First-principles data

a dielectric-dependent hybrid + SOC predicts that the Na0.5K0.5NbO3/Ca0.5Ba0.5TiO3 heterojunction on a (001) PbZr0.25Ti0.75O3 substrate has a hole barrier from the first layer into the second layer of -0.125 eV, a calculated energy gap of the first layer of 2.979 eV and a calculated energy gap of the second layer of 3.310 eV.
a dielectric-dependent hybrid + SOC predicts that the β-Ga1.75Al0.25O3/β-AlGaO3 heterojunction on a (001) β-Ga1.75Al0.25O3 substrate (remark: this method failed a lab check: barrier for holes) has a hole barrier from the first layer into the second layer of 0.085 eV.